Simulation summary

Zn<sub>5</sub>Se<sub>2</sub>Te<sub>3</sub> (I-4m2), ε = +3% along [001], all other strain components zero | PET-OMat-S+D3(BJ) (machine-learned potential) | energy relative to the unstrained cell 5.072 meV/atom | uniaxial stress, positive in tension 2.045 GPa
KLaTi<sub>2</sub>O<sub>6</sub> (Amm2), applied [100]–[001] shear of +3.38% | DFT-PBE | energy relative to the unstrained cell 3.794 meV/atom | shear stress 2.972 GPa
In2AlAs3 (I-4m2), -2.4% biaxial strain in the (110) plane | DFT-PBE | lowest optical phonon at the zone centre (negative if imaginary) 48.16 cm⁻¹
HfZr<sub>3</sub>Se<sub>8</sub> (Amm2) | SevenNet-0 (machine-learned potential) | volume 23.8 Å³ per atom